MS-B86bl gives YAl2 in P6/mmm (+2% (0001) biaxial strain) (remark: doubtful) an elastic strain energy of 6.823 meV per atom. optPBE-vdW predicts that ZnCd2C3N6 in C2/m (+2% biaxial strain in the (010) plane) has an elastic strain energy of 6.084 meV per atom and an avg. in-plane stress (+ = tension) of 3.856 GPa.